[PBE] S5SeZn6 (P3m1), neutral Zn-site vacancy (site 4 of 6), 36-atom cell (remark: doubtful: the moment doesn't fit the electron count, so bands are partly filled on this k-mesh): net spin magnetisation per cell = 0.949 μ_B, maximum local spin moment = 0.110 μ_B
[PBEsol] Mg6O7Zn (C2/m), neutral Zn-on-Mg antisite defect (site 2 of 3), 42-atom cell, from the pure elements: energy of formation = 2.83 eV
[PBE] D022 vanadium trialuminide (I4/mmm), In substitutional on Al (site 1 of 2), 1 in 27: substitution energy E_sub = 1.24 eV
[revPBE] L10 PtZn (P4/mmm), (110) surface, 6.1 Å film: DOS near EF (about ±0.2 eV) = 0.374 states/eV per atom
[HSE06@PBE] B2CSe, 2D sheet (remark: doubtful): ionization energy = 4.23 eV
[PBE] tantalum mononitride, thin film exposing the (11-20) face, about 10 Å thick, with Nb for the outermost Ta: DOS near EF (about ±0.2 eV) = 0.446 states/eV per atom
[PBEsol] L21 FeRu2Sn, neutral Fe-on-Ru antisite defect, 32-atom cell: average outward breathing displacement of the defect's nearest neighbours = -0.039 Å, largest host-atom relaxation distance = 0.055 Å
[PBE] Bi2Sb2Se3Te3, Cl substitutional on Te (site 2 of 3) in a sheet, 1 in 6 (remark: doubtful: it includes the strain energy of another functional's geometry): substitution energy E_sub = -0.48 eV
[r²SCAN] MoSiC2 (P-4m2), B substituting for C, 12.5% B: cell length a = 3.151 Å, lattice parameter c = 4.808 Å, average distance from the dopant site to its 4 nearest neighbors = 2.088 Å, change in average atomic volume = 1.540 %
[PBE+D3(BJ)] S4Se2Sn3 (P-1), 2D sheet, 2 layers: EA = 5.21 eV
[PBEsol] GeSeSn2Te5, 2D sheet (remark: doubtful): E_vac − EF = 5.08 eV
[PBE] η-AuSn4 (Ccce), (001) surface, 6.6 Å film: E_vac − EF = 4.03 eV
[PBE+D3(BJ)] BiSbSc2Se4Te2 (P1): cell length a = 4.004 Å, unit-cell edge length b = 6.937 Å, lattice parameter c = 9.867 Å
[PBEsol] Al2CoCu (P4/mmm): cell length a = 2.835 Å, lattice parameter c = 5.976 Å, crystallographic density Dx = 6.103 g cm⁻³, mean nearest-neighbour (NN) spacing = 2.474 Å, separation of the closest pair of atoms = 2.447 Å
[r²SCAN] HfNbTi2O8 (Pmmm): DOS near EF (about ±0.4 eV) = 0.379 states/eV per atom
[r²SCAN] Se4SnV (P2/m): DOS near EF (about ±0.2 eV) = 0.547 states/eV per atom, degree of spin polarisation around EF = 56.64 %, maximum local spin moment = 1.403 μ_B
[revPBE+D3(BJ)] MgO2Zn (Pmc21), (010) slab, 11.2 Å film: EA = 3.22 eV
[PBE+D3(BJ)] tetradymite-type Bi2Se2Te: cell length a = 4.229 Å, lattice parameter c = 28.84 Å, crystallographic density Dx = 7.847 g cm⁻³, mean nearest-neighbour (NN) spacing = 2.947 Å, average spacing between neighboring layers = 9.612 Å; vs expt.: a = 4.183, c = 29.137 Å (tetradymite-type), density 7.94 g/cm³ (skippenite, calculated from X-ray cell)
[PBEsol] Sr2ZnWO6 (P21/c), (010) surface, 5.6 Å film: ionization energy = 5.25 eV
[r²SCAN] BrClLi6O2 (P4/mmm), Mn substitutional on Li (site 2 of 3), 1 in 18: lattice parameter c = 7.810 Å, average distance from the dopant site to its 2 nearest neighbors = 1.922 Å, change in average atomic volume = 3.750 %
[PBEsol] AlGaSb2 (P-4m2): volume = 28.9 Å³ per atom
[MACE-MPA-0 (machine-learned potential)] MnSiSb2 (P3m1) (remark: doubtful: it relaxed to a cell whose proportions differ from the given one's by over 8%): bulk elastic modulus = 36 GPa
[PBEsol] Ga5P2As3 (Imm2): longitudinal sound speed in the polycrystalline material = 5.316 km/s, shear sound speed (polycrystalline) = 3.107 km/s, Debye temperature from elastic constants = 368.4 K
[PBE] HfZrSi2 (Pmc21), (010) surface, 5.3 Å film: surface energy per unit area = 2.26 J m-2
[HSE06] MoTe4W, 2D sheet, under +0.8% of biaxial strain in its plane: ionization energy = 5.17 eV
[PBE] C3NbTa2 (I4/mmm): formation energy = -0.66 eV atom⁻¹
[PET-OMAD-S+D3(BJ) (machine-learned potential)] gallium antimonide (P3m1), neutral Ga-on-Sb antisite defect, 36-atom cell, Sb-rich: energy of formation = 1.33 eV
[PBEsol] GeN4Si2 (Cc), neutral N-on-Ge antisite defect, 28-atom cell, from the pure elements (remark: doubtful: it includes the strain energy of another functional's geometry): energy of formation = 6.22 eV
[MACE-MPA-0+D3(BJ) (machine-learned potential)] BiCdClS2 (Pnma), (001) slab, 18.8 Å film: surface energy per unit area = 0.59 J m-2
[r²SCAN+rVV10] copper iodide (P3m1), 2D sheet, 4 layers: theoretical band gap = 2.09 eV; vs expt.: bulk CuI (γ, F-43m): band gap 3.1 eV (direct)
[GFN1-xTB (tight binding)] Ga3InP3Sb (R3m): bulk elastic modulus = 69 GPa
[PBEsol] MnP-type palladium monosilicide (Pnma), neutral Pd-site vacancy, 32-atom cell: DOS near EF (about ±0.4 eV) = 0.268 states/eV per atom